{"formula": "LaNiAsO", "sg": "P4/nmm", "xc": "DFT-r2SCAN", "net magnetic moment μ [μB/atom]": 0.00}
{"formula": "IrIn₃", "sg": "P4₂/mnm", "xc": "DFT-r2SCAN", "net magnetic moment μ [μB/atom]": 0.00}
{"formula": "MgBe₂F₆", "sg": "C2", "xc": "DFT-r2SCAN", "net magnetic moment μ [μB/atom]": 0.00}
{"formula": "Gd3AlS6", "sg": "Cmc21", "xc": "DFT-r2SCAN", "remark": "the magnetic order is undecided", "net magnetic moment μ [μB/atom]": 0.00}
{"formula": "InPO4", "sg": "P3121", "xc": "DFT-r2SCAN", "net magnetic moment μ [μB/atom]": 0.00}
{"formula": "KNa₃Pd₄P₈", "sg": "P1̄", "xc": "DFT-r2SCAN", "net magnetic moment μ [μB/atom]": 0.00}
{"formula": "CoCl₂", "sg": "P4₂/nmc", "xc": "r2SCAN+U+rVV10", "net magnetic moment μ [μB/atom]": 0.00}
{"formula": "Co₇Si₁₈", "sg": "C2/m", "xc": "DFT-r2SCAN", "net magnetic moment μ [μB/atom]": 0.00}
{"formula": "Rh₄Be₃", "sg": "I4/mmm", "xc": "DFT (LDA)", "net magnetic moment μ [μB/atom]": 0.00}
{"formula": "CaAuC₄", "sg": "P6/mmm", "xc": "DFT-r2SCAN", "net magnetic moment μ [μB/atom]": 0.00}
{"formula": "NaLi₁₁Cu₅AuSn₆", "sg": "P3m1", "xc": "r2SCAN+rVV10", "net magnetic moment μ [μB/atom]": 0.00}
{"formula": "InSn₄Bi", "sg": "C2/m", "xc": "DFT-r2SCAN", "net magnetic moment μ [μB/atom]": 0.00}